compound  system  functional  remark  result
gas-phase reaction cyclo[CH2CHCHCH2CHCHCHCH] → cyclo[CCCH2CHCHCH2CHCH] + H2  -  r2SCAN-D4//PBE0-D3(BJ)  not checked against measurements  enthalpy change for the reaction at 298 K 225.8 kJ mol⁻¹
N atom adsorbed on the clean Mo(110) surface  0.89 adsorbates per nm²  rev-vdW-DF2  the same calculation in r2SCAN+rVV10 missed its lab check  energy of adsorption, negative when adsorption is favorable -6.96 eV; E$_{ad}$ referenced to 0.5 N$_{2}$ -1.80 eV
Y-substituted polar orthorhombic HfO$_{2}$ with Y on 12.5% of cation sites and 3.12% of the O sites vacant to compensate it  (111)-oriented film, ε = +2% (biaxial), one Hf$_{28}$Y$_{4}$O$_{62}$ special quasirandom structure, monodomain, x1 along the long cell axis, x3 along P referenced to fluorite  LDA  not checked against measurements; the polar phase is strongly distorted; functionals disagree widely  piezoelectric modulus d$_{33}$,f of a laterally clamped film along the surface normal 3.82 pm/V
Al_2 on θ-TaN(0001) terminated by 1 ML NH at the next N sites  lowest total energy among the structures sampled, no cluster-surface reaction  r2SCAN+rVV10  this method missed its lab check; the program warned about an electronic state; the slab's magnetism may be an artefact; an idealized termination  E$_{b}$/n relative to isolated adatoms (positive = attractive) -0.36 eV; adatom detachment energy (one atom, final state an isolated adatom) -0.71 eV; E/atom above the bulk metal 0.09 eV; average energy per atom needed to remove all atoms of the cluster from the surface to vacuum as free atoms 3.65 eV
gas-phase oxidative addition of SiH$_{4}$ to MoI$_{4}$ to form MoH(SiH$_{3}$)I$_{4}$  -  ωB97X-D3(BJ)  a species has a lower, rearranged form  Si–H distance in the product (broken bond) 3.77 angstrom; Si-H Mayer BO (cleaved bond, product) 0.00; length of the new molybdenum–silicon bond in the reaction product 2.57 angstrom; MBO(Mo–Si) for the new bond in the product 0.78; length of the new molybdenum–hydrogen bond in the reaction product 1.64 angstrom; MBO(Mo–H) for the new bond in the product 0.89
Rh(acac)3 adsorbed on the Rh(111) surface  acac: acetylacetonate  detailed balance with unit sticking on optB88-vdW//rev-vdW-DF2  the same calculation in rev-vdW-DF2 missed its lab check on binding energies  log10 of the rate constant for desorption in s⁻¹ at 200 °C -4.8; log10 of the rate constant for desorption in s⁻¹ at 300 °C 0.0; log10 of the rate constant for desorption in s⁻¹ at 400 °C 3.3
gas-phase dissociative ionization e⁻ + InMe2(CH2SiMe3) → InMe(CH2SiMe3) + CH3⁺ + 2 e⁻  -  B2GP-PLYP-D3(BJ)//ωB97X-D3(BJ)  not checked against measurements  thermochemical threshold E$_{th}$(0 K) 12.40 eV
amorphous In-Ga oxide (In:Ga = 2:1)  In atom (bonded to 5 O at 2.08 to 2.33 Å), defect-free, quenched sample 1  r2SCAN  such values missed their lab check, which had only other elements; a learned potential made the glass  ¹¹⁵In quadrupolar coupling constant C_Q -219 MHz; EFG asymmetry parameter η 0.54
amorphous In-Ga-Zn-O (In:Ga:Zn = 2:3:1)  In atom (neighbours O at 2.13, 2.13, 2.14, 2.17 and 2.19 Å; nearest metal In at 3.22 Å; 4.53 Å from the defect) at an O vacancy (charge +1; the missing O was bonded to 2 Ga and 1 Zn; nearest metals Ga at 1.8 Å, Zn at 2.0 Å, In at 2.5 Å, Ga at 3.0 Å and Zn at 3.2 Å)  LAK on r2SCAN geometries  not checked against measurements; a learned potential made the glass; it may ionize in a larger cell; the isotropic part lacks core polarization; this form is never the stable one in HSE06  ¹¹⁵In isotropic hyperfine coupling constant 147 MHz; ¹¹⁵In hyperfine coupling tensor principal component (smallest in magnitude) 144 MHz; principal hyperfine parameter A$_{ii}$ of ¹¹⁵In (second largest in magnitude) 144 MHz; ¹¹⁵In A-tensor principal value (largest by absolute value) 153 MHz
the sublimation Mg2(iPr-amd)4(s) → Mg2(iPr-amd)4(g)  molecular crystal, space group C2/c, 2 formula units per primitive cell  r2SCAN+rVV10//rev-vdW-DF2  the same calculation in rev-vdW-DF2 missed its lab check on differences between like compounds  sublimation energy excluding zero-point and thermal contributions 176.6 kJ mol⁻¹; Δ$_{sub}$H at 298 K (approximated by static Δ$_{sub}$E − 2RT) 171.6 kJ mol⁻¹
oxygen vacancy with 2 incorporated hydrogen atoms near the interface of amorphous Al$_{2}$O$_{3}$ on amorphous InGaZnO$_{4}$  6.6 Å into the a-InGaZnO$_{4}$ from interface 2  HSE06  one site in one model; a metastable level; the glass itself may hold the carrier; the passivant doesn't stay bonded at the defect; includes a wider rearrangement of the stack; this method missed its lab check  defect level (+3/+2) above E$_{V}$ of a-InGaZnO$_{4}$ 1.70 eV
amorphous Si3N4 with 4.3 F and 4.3 NH per nm²  etch step (*N)SiF3 + F2(g) → *NF + SiF4(g) (F2 breaking the last Si-N back bond; once the site has reacted with 2 HF), at the Si that starts bonded to F at 1.57, F at 1.58, F at 1.58 and N at 1.67 Å, whose 1.67 Å bond breaks, 1.16 nm² cell  r2SCAN+rVV10  its edge-sharing tetrahedra may be unusually reactive; one patch of a glass that a learned potential made; one site of one small amorphous model; the surface is metastable, as it has a lower form  r(N–F) (newly formed bond, product) 1.46 angstrom
a-SiO$_{2}$ with an OH site density of 4.1 sites/nm²  bis(ethylcyclopentadienyl)ruthenium adsorbed on a full inhibitor layer of trimethoxy(phenyl)silane (bound by SiPh(OMe)3 + H* → SiC8H11O2* + CH4O; 2.1 per nm²), less one molecule per cell,, surface cell area 1.45 nm²  transition-state theory on ωB97M-V//r2SCAN+rVV10  not checked against measurements; one patch of a glass that a learned potential made; the reference layer relaxed to a lower form; the slab has a lower form; with estimated vibrations  Arrhenius activation energy of molecular desorption at 250 °C 0.98 eV; log10 of the first-order rate constant for molecular desorption in s⁻¹ at 150 °C 6.5; log10 of the first-order rate constant for molecular desorption in s⁻¹ at 250 °C 8.8; log10 of the first-order rate constant for molecular desorption in s⁻¹ at 350 °C 10.3
NO on Co/Si-terminated CoSi$_{2}$(110)  -  detailed balance with unit sticking on optB88-vdW//rev-vdW-DF2  the same calculation in rev-vdW-DF2 missed its lab check on binding energies  log10 of the rate constant for desorption in s⁻¹ at 200 °C -6.0; log10 of the rate constant for desorption in s⁻¹ at 300 °C -2.2; log10 of the rate constant for desorption in s⁻¹ at 400 °C 0.4
R3m InGaZnO$_{4}$ with Sn substituted for 6.25% of the Ga atoms (7.7×10²⁰ cm⁻³)  host crystal with unmixed Ga and Zn layers at its undoped r2SCAN lattice constants, regularly spaced neutral dopants, without spin-orbit effects  LAK on r2SCAN geometries  the same calculation in HSE06 missed its lab check  rigid-band blue shift of the absorption edge of the undoped host at the same electron density 0.979 eV; electron effective mass from the plasma frequency (undoped host, rigid bands, same n) 0.394 m₀; unscreened free-carrier plasma energy from rigid filling of the undoped host's conduction bands to the same electron concentration 1.64 eV
gaseous GeH(OH)3  name: trihydroxygermane  CCSD(T)//ωB97X-D3(BJ)  not checked against measurements  vertical IP 11.82 eV; IE_ad 10.91 eV
bare C54-TiSi2(001)  MoO2Cl2 adsorbed on a full inhibitor layer of (dimethylamino)trimethylsilane (bound by SiMe3(NMe2) → SiC3H9* + C2H6N*; 1.3 per nm²), less one molecule per cell,, 1.57 nm² cell  r2SCAN+rVV10  the slab has a lower form  minimum Mo(molecule)–Si(surface) distance 2.39 angstrom; minimum O(molecule)–Ti(surface) distance 1.86 angstrom; h(Mo) of the precursor above the uppermost heavy atom of the unperturbed layer -1.4 angstrom; Bader charge of the adsorbate -2.49 e
otherwise H-passivated 4H-SiC(0001) surface with bilayer-high steps  reaction H(g) + SiH2Cl* → SiH2* + HCl(g) (abstraction by a radical) at a surface C atom at a step's edge, H adsorbed on a neighbouring C atom, 2.62 nm² slab cell  r2SCAN+rVV10  other bonds change too  ΔZPE of reaction (separated reactants → separated products) 0.16 eV
the second intermediate in the aqueous cleavage of the Si-C bond of Si(CH2SiH3)(OH)2-CH2SiH3 (a cluster model of SiC or SiCO) by HF  3 further explicit waters, etchant at 1 mol/L, dissociative path; at this point: with the bond broken and nothing in its place  ωB97M-V/SMD//B3LYP-D4  -  intrinsic atomic orbital (IAO) charge on the Si center 1.73 e; IAO charge on the leaving C -0.89 e
Ru(acac)2(CO) adsorbed on Ru/Si-terminated CsCl-type RuSi(110)  acac: acetylacetonate  rev-vdW-DF2  this method missed its lab check  ΔE$_{form}$ (ref. Ru(s), CH$_{4}$(g), H$_{2}$O(g), H$_{2}$(g)) 11.02 eV
am-InGaZnO$_{4}$  In atom (bonded to 5 O; to 6 O without the defect; 2.45 Å from the defect) at an O vacancy (charge +2; the missing O was bonded to 2 In, 1 Ga and 1 Zn; nearest metals In at 2.3 Å, Zn at 2.4 Å, In at 2.5 Å, Ga at 2.8 Å and Zn at 3.3 Å)  r2SCAN  not checked against measurements; a learned potential made the glass; without the cell's charged background, about 0.2 eV higher per unit of positive charge; with the core hole its sign may differ  initial-state In 1s core-level binding energy shift relative to the In average in the defect-free film 0.45 eV; In 1s BE shift (initial state only, same atom, defective minus pristine) 0.08 eV
B at the Ir/TaN coincidence phase boundary, (111) plane of Ir against the Ta-terminated (0001) plane of WC-type TaN  A = 1.02 nm² per solute, coincidence lattice of 16:13 surface meshes, azimuthal rotation 13.9°, TaN strained by 2.7% and 2.7%  RPBE  the same calculation in r2SCAN missed its lab check; an idealized interface, with no sites tried inside the TaN; the conductor would break within itself first  free-surface minus interface segregation energy per solute atom (Rice-Wang, negative = embrittling), with the solute on the Ir fracture surface -0.23 eV
BO adsorbed on the Si-terminated Mo$_{3}$Si(110) surface  -  rev-vdW-DF2  -  shortest B–Mo bond length between adsorbate and surface 2.14 angstrom; shortest B–Si bond length between adsorbate and surface 2.35 angstrom; shortest O–Si bond length between adsorbate and surface 1.79 angstrom; length of the B–O bond in the adsorbed state 1.35 angstrom
the gas-phase ion-pair formation e⁻ + CrO2(OH) → CrO2⁺ + OH⁻ + e⁻  -  PBE0-D3(BJ)//ωB97X-D3(BJ)  not checked against measurements; the double hybrid and the other functionals disagree  thermochemical threshold E$_{th}$(0 K) 12.15 eV